MACE-MPA-0 (machine-learned potential) run on ilmenite-type magnesium metagermanate, Lu at the Mg position (Lu_Mg), 1 in 8 finished: energy of substitution = -1.61 eV
HSE06 run on AlCr₄B₆ MAB phase, In at the Al position (In_Al), 1 in 4 (remark: doubtful: it includes the strain energy of another functional's geometry) finished: energy of substitution = 2.31 eV
PBEsol run on Zn₃HgS₃Te (space group P3m1) finished: Voigt–Reuss–Hill shear modulus = 23.47 GPa, Hill-averaged Young's modulus = 62.63 GPa, elastic stiffness coefficient c11 = 92.10 GPa, elastic stiffness coefficient c12 = 48.40 GPa, elastic stiffness coefficient c13 = 41.66 GPa, elastic stiffness coefficient c33 = 121.7 GPa
r²SCAN run on WPt5 (space group Cmmm) finished: ΔHf = -0.20 eV atom⁻¹
HISS run on (010)-oriented CrSrBaO₄ surface (space group P2₁/m), 5.8 Å film (remark: doubtful: it includes the strain energy of another functional's geometry) finished: surface energy σ = 0.50 J m⁻²
HSE06 run on (110)-oriented AlSc₂Y surface (space group P4mm), 9.4 Å film finished: electron work function = 3.09 eV
AM05 run on (110)-oriented Zn₄Pd₅Sc surface (space group P4/mmm), 6.7 Å film (remark: doubtful: it includes the strain energy of another functional's geometry) finished: surface energy σ = 1.43 J m⁻²
PBEsol run on Mn2Fe3Pd (space group C2/m), (010) surface, 5.3 Å film (remark: doubtful) finished: mean density of states in a window of roughly ±0.2 eV centred on EF = 1.216 states/eV per atom, spin polarization ratio near the Fermi energy = -42.59 %, maximum spin magnetic moment on a single atom = 3.418 Bohr magnetons
SG4 run on (112̄0)-oriented In₂Au₄MgCa surface (space group R3̄m), 11.9 Å film finished: electron work function = 3.96 eV
r²SCAN run on LuInO3 (space group Pnma), Sn substituting for In, 1 in 8 finished: a-axis lattice constant = 5.731 Å, lattice constant b = 8.191 Å, unit-cell parameter c = 5.416 Å, avg. dopant–NN distance (6 neighbors) = 2.110 Å, relative change in volume per atom = 0.862 %
r²SCAN run on IrBa (space group R3̄m), neutral Ba vacancy (V_Ba), 28-atom cell finished: spin polarization ratio near the Fermi energy = -12.63 %, maximum spin magnetic moment on a single atom = 0.634 Bohr magnetons
HSE06 run on Zn₅Pd₆Fe (space group C2/m) finished: net spin moment = 0.31 μB per atom
optB88-vdW run on MoNb₃Ta (space group P1̄) (remark: doubtful: it includes the strain energy of another functional's geometry) finished: ΔHf = -0.06 eV atom⁻¹
MS1 run on Zr6AlGa2N3 (space group C2/m) finished: mean density of states in a window of roughly ±0.4 eV centred on EF = 0.362 states/eV per atom
PBEsol+DMFT run on AlTaTiC (space group P6̄m2) finished: highest long-lived on-site d-electron moment in the paramagnetic (PM) phase = 0.046 Bohr magnetons, largest unscreened (instantaneous) d-shell local moment = 1.550 Bohr magnetons
HSE06 run on NbWPd2Si2 (space group P21/m) finished: mean density of states in a window of roughly ±0.4 eV centred on EF = 0.318 states/eV per atom